Crystal & Case & Functional & Remark & Result \\
\hline
otherwise Br-covered Si(001)-2×1 & reaction Si2H6(g) → SiH3* + SiH3* (dissociative adsorption) at the two atoms of one dimer (bare Si and bare Si), 2.36 nm² cell & transition-state theory on HSE06-D3(BJ)//r2SCAN+rVV10 & r2SCAN+rVV10 missed its lab check on barriers & log10 of the rate constant in s⁻¹ from the adsorbed state at 800 °C 8.9; log10 of the rate constant in s⁻¹ from the adsorbed state at 1000 °C 9.4 \\
otherwise hydrogen-terminated Si(110) surface & reaction Ge2H6(g) → GeH3* + GeH3* (dissociative adsorption) at two bonded surface atoms (bare Ge and bare Ge), 1.25 nm² surface cell & transition-state theory on HSE06-D3(BJ)//r2SCAN+rVV10 with a CCSD(T) cluster correction & r2SCAN+rVV10 missed its lab check on barriers & log10 of the rate constant in s⁻¹ from the adsorbed state at 800 °C 8.6; log10 of the rate constant in s⁻¹ from the adsorbed state at 1000 °C 9.2 \\
α-cristobalite SiO2(101) with 4.9 single silanols per nm² & reaction O-Hf(NEt2)3* + NH3 → O-Hf(NH2)(NEt2)2* + HNEt2 (co-reactant's ligand exchange; following O-H* + Hf(NEt2)4 → O-Hf(NEt2)3* + HNEt2; the grafted Hf is bonded to one O and one OH of the surface), 1.63 nm² cell & transition-state theory on rev-vdW-DF2//r2SCAN+rVV10 & r2SCAN+rVV10 missed its lab check on barriers; a higher saddle may lie on the way; a lower path may exist & log10 of the rate constant in s⁻¹ from the adsorbed state at 300 °C 3.8; log10 of the rate constant in s⁻¹ from the adsorbed state at 400 °C 5.2 \\